## subsurface interstitial B under the Ni-terminated δ-Ni2Si(100) surface, axes b < a < c, 1.9 B atoms/nm², most stable site up to 2.15 Å deep
BEEF-vdW on rescaled rev-vdW-DF2 geometries results
remark: the same calculation in rev-vdW-DF2 missed its lab check on pure metals; the clean slab may be magnetic
E_abs(B) vs. BH₃(g) − 3/2 H₂(g) (exothermic if < 0): -0.78 eV

## atomic hydrogen incorporated interstitially just below the (110)-oriented Nb surface, 1.6 H/nm², most stable site at a depth of 2.15–4.3 Å
r2SCAN+rVV10 on rescaled rev-vdW-DF2 geometries results
absorption energy per H atom with respect to H₂ gas (negative when exothermic): -0.54 eV

## F in a subsurface interstitial site of stepped Rh(211), 1.4 F/nm², most stable site at a depth of 2.15–4.3 Å
RPBE on rescaled rev-vdW-DF2 geometries results
remark: the same calculation in rev-vdW-DF2 missed its lab check on pure metals; metastable, as a structure with a displaced host atom lies lower
absorption energy of fluorine with respect to gaseous HF minus half a molecule of H₂ (negative values are exothermic): 5.21 eV
energy referenced to fluorine adsorbed on the surface: 5.50 eV

## O at a subsurface interstitial site of the Al/Rh-terminated RhAl(110) surface, 1.3 O atoms/nm², lowest-energy site within 2.15 Å below the surface
rev-vdW-DF2 results
remark: this method missed its lab check on pure metals
reaction energy for H₂O(g) → O(absorbed) + H₂(g) (negative if exothermic): 2.64 eV
energy referenced to oxygen adsorbed on the surface: 3.26 eV

## atomic hydrogen incorporated interstitially just below the (0001)-oriented Ru surface, 1.7 H/nm², most stable site at a depth of 2.15–4.3 Å
rev-vdW-DF2 results
absorption energy per H atom with respect to H₂ gas (negative when exothermic): 0.40 eV

## subsurface interstitial C under the Si/Ti-terminated Ti5Si3(0001) surface, 2.1 C atoms/nm², most stable site up to 2.15 Å deep
r2SCAN+rVV10 on rescaled rev-vdW-DF2 geometries results
remark: the same calculation in rev-vdW-DF2 missed its lab check on pure metals; the slab may have a lower magnetic state
reaction energy for CH₄(g) → C(absorbed) + 2 H₂(g) (negative if exothermic): -1.34 eV
energy referenced to carbon adsorbed on the surface: -2.36 eV